formula & symmetry & case & functional & remark & result \\
\hline
diamond cubic Si & Fd-3m & Co on Si's site, charge -2, spin 3/2, about Td symmetry, nucleus: Si with 1 Co at 2.31 Å and 3 Si at 2.34 to 2.35 Å, 2.31 Å from the atom with the most spin, mean of 4 alike & HSE06 hybrid DFT & sensitive to the k-mesh & net spin on the atom (in its Voronoi cell) 0.052 electrons; net p spin on the atom (in its PAW sphere) -0.002 electrons; net d spin on the atom (in its PAW sphere) 0.005 electrons \\
beta-Si3N4 & P6_3/m, hexagonal & O–vacancy complex (O_i–V_Si), charge -3, spin 1/2, about Cs symmetry, nucleus: Si with 4 N at 1.73 to 1.75 Å, 2.86 Å from the atom with the most spin & DD-PBE0 on HSE06 geometries & - & net spin on the atom (in its Voronoi cell) 0.001 electrons \\
monoclinic HfO2 & P21/c & In on Hf's site next to a vacancy of O, charge -2, spin 1/2, on the O site with 3 Hf at a mean 2.08 Å, about C1 symmetry, nucleus: Hf with 7 O at 2.04 to 2.26 Å, 3.57 Å from the atom with the most spin & DD-PBE0 on HSE06 geometries & - & net spin on the atom (in its Voronoi cell) 0.009 electrons \\
4H-SiC & - & Al substituting for Si, 4H polytype, charge 0, spin 1/2, on the hexagonal site of Si, about C1 symmetry, nucleus: Si with 4 C at 1.86 to 1.90 Å, 4.83 Å from the atom with the most spin & r2SCAN on HSE06 geometries & the cell is far too small for this state; sensitive to the k-mesh & net spin on the atom (in its Voronoi cell) 0.004 electrons \\
alpha-quartz SiO2 & P3_221, trigonal & interstitial Pt, charge -1, spin 1/2, about C1 symmetry, nucleus: Pt with 1 Si at 2.20 Å and 2 O at 2.34 to 2.35 Å, part of the defect and with the most spin & PBEsol on HSE06 geometries & this charge is never the stable one & net spin on the atom (in its Voronoi cell) 0.514 electrons \\